With rVV10, we obtain for NbOBr3 (C2/m) a shear modulus (Hill average) of 11.68 GPa, a Young's modulus (Hill average) of 30.46 GPa and a Poisson's ratio (Hill average) of 0.304.
With LAK, we obtain for RuCoSi4 (R-3m, no. 166) (P = 1.5 GPa) a theoretical band gap of 0.0 eV.